{"compound": "La-Mg-Sn compound LaMg₄Sn₂", "space_group": "P4₂/mnm", "method": "DFT (r2SCAN)", "interband ε2 (3 eV)": 15, "interband ε2 (5 eV)": 4.7}
{"compound": "CaAu7", "space_group": "Fm-3m", "method": "DFT (r2SCAN)", "interband ε2 (3 eV)": 4.6, "interband ε2 (5 eV)": 5.8}